Computed values

Task: estimate the HSE06 result for Rh₂CuAl in P4/mmm, no. 123 (remark: doubtful: differences from other cells or methods may come from unequal k-meshes, smearings or other settings).
Answer: frequency of the lowest Γ-point optical mode (negative values denote imaginary frequencies) 102.3 cm-1

Task: estimate the LDA result for KTlPb₂Cl₆ in R3, no. 146 (remark: doubtful: it relaxed to a cell whose proportions differ from the given one's by over 8%; without LO-TO splitting).
Answer: maximum zone-center phonon frequency (no LO-TO splitting) 248 cm-1